Cs₂NaAsBr₆ [Fm3̄m, cubic], Brᵢ (q = 0) defect, 30-atom cell, from the pure elements by r2SCAN => formation energy 1.22 eV
MgPb₃S₃Se [R3m, rhombohedral], Mg_Pb (q = 0) defect (site 1 of 3), 32-atom cell, from the pure elements by HSE06 (remark: doubtful: it includes the strain energy of another functional's geometry) => formation energy -1.50 eV
Ga8AsSb7 [Amm2], neutral As-on-Sb antisite (site 1 of 4), 32-atom cell, from the pure elements by r2SCAN => formation energy -0.24 eV
Ca-Mg-Au compound Ca₃Mg₂Au₃ [P6₃/mcm, hexagonal], Au_Mg (q = 0) defect, 32-atom cell, from the pure elements by AM05 (remark: doubtful: it includes the strain energy of another functional's geometry) => formation energy -0.13 eV
Hf₄SSe₅Te₂ [P3m1, trigonal], Te_Se (q = 0) defect (site 2 of 5), 36-atom cell, from the pure elements by r2SCAN+D3(BJ) => formation energy 0.98 eV
Cr4InAlC2 [P-6m2], neutral Cr-on-In antisite, 32-atom cell, from the pure elements by HSE06 (remark: doubtful: it includes the strain energy of another functional's geometry) => formation energy -5.65 eV
yttrium lutetium aluminum oxide (Y₂LuAlO₆) [R3̄, rhombohedral], Hᵢ (q = 0) defect, 30-atom cell, from the pure elements by SevenNet-l3i5 (machine-learned potential) => formation energy 1.63 eV
Cd3ZnSn2O8 [Imm2], neutral Zn-on-Cd antisite (6-fold site), 28-atom cell, from the pure elements by r2SCAN => formation energy -0.72 eV